- monoclinic zirconium(IV) oxide (space group #14), Ag dopant on a Zr site (AgZr), in its lowest form at each charge: HSE06 (remark: the supercell may bias an open shell's anisotropy; not checked against measurements) transition level above the valence band top at a hydrostatic volume change of -1.5% (-2/-3) 2.899 eV, transition level above the valence band top at a hydrostatic volume change of +1.5% (-2/-3) 2.710 eV, transition level above the valence band top at -2% biaxial strain in the (001) plane (-2/-3) 2.952 eV, transition level above the valence band top at +2% biaxial strain in the (001) plane (-2/-3) 2.614 eV, transition level above the valence band top at -1% strain under uniaxial stress along [100] (-2/-3) 2.877 eV, transition level above the valence band top at +1% strain under uniaxial stress along [100] (-2/-3) 2.724 eV
- monoclinic hafnium(IV) oxide, N–F complex (NO–FO), charge +1, spin 1/2, on the O site with 3 Hf at a mean 2.08 Å and the O site with 3 Hf at a mean 2.08 Å, about C1 symmetry, nucleus: Hf with 6 O at 2.03 to 2.24 Å and 1 N at 2.18 Å, 2.18 Å from the atom with the most spin: DD-PBE0 on HSE06 geometries (remark: this charge is never the stable one; the isotropic part lacks core polarization) isotropic ¹⁷⁷Hf hyperfine coupling a -19.0 MHz, axial ¹⁷⁷Hf hyperfine coupling b (A∥ = a + 2b) -0.54 MHz